Computed values

With r²SCAN+rVV10, we obtain for Ge₄SbTe₅ in Immm a bare intraband plasma frequency ħω_p of 4.37 eV, an unscreened plasma energy (minimum over polarisation directions) of 4.27 eV, an energy of the lowest-lying plasmon of 5.73 eV, a Q_LSP (−ε′/ε″) at 633 nm of 1.0, an αs (opaque sample) of 21 % and a T_vis of a 10 nm film of 10 %.